Simulation summary

Compound & Space group & Theory & Electron occupation of the 3p subshell per chlorine atom & Occupied Cl 3p band center relative to the valence band maximum [eV] \\
\hline
tetragonal sodium lead actinium chloride NaPbAcCl$_{6}$ & P4$_{2}$nm & r²SCAN+rVV10 & 5.5 & -1.51 \\